monoclinic HfO2 [P21/c], Co on Hf's site, net spin 5 μB at charge 0 and 4 μB at charge -1 / DFT-r2SCAN (remark: the same atoms are lower as another defect; the spin is unsure; the host also self-traps holes; such energies were too low in their lab check) / vertical photoionization energy (hole release from charge 0) 1.23 eV